DFT results

Formula	Space group	Functional	r2SCAN band gap with spin-orbit coupling [eV]
triclinic C₁₆H₁₃NO₅	P1̄	r2SCAN + SOC	1.67
RbLi2YBr6	R3	r2SCAN + SOC	4.63
tetragonal PaInGe₂O₈	I4̄m2	r2SCAN + SOC	3.31
trigonal MgBiTlBr₆	P3̄1c	r2SCAN + SOC	2.30
CsBiSe2	R3m	r2SCAN + SOC	0.89
monoclinic C₁₁H₁₄BrNO₃	P2₁	r2SCAN + SOC	4.71
monoclinic RbCsGeSe₂S	C2/m	r2SCAN + SOC	2.00
monoclinic YNa₃Cl₆	-	r2SCAN + SOC	5.74